Calculated properties

A surface Zn atom (bonded to H and 3 O; level with the adsorbate-free surface's top heavy atom) beside reacted Si2H6 (split into H4Si2 (on O and Zn) and 2 × H (on Zn)) on ZnO(10-10) (wurtzite, clean surface) (surface coverage 0.75 nm⁻²) was studied in r2SCAN ΔSCF on r2SCAN+rVV10 geometries (remark: its lab check passed, but had no case like this; other products may be lower), where its Zn 2p3/2 binding energy shift relative to the substrate peak equals 0.34 eV, its Zn 2p3/2 XPS shift due to initial-state effects, measured from the substrate's own peak equals 0.46 eV and its Zn 2p3/2 XPS shift due to final-state effects, measured from the substrate's own peak equals -0.12 eV.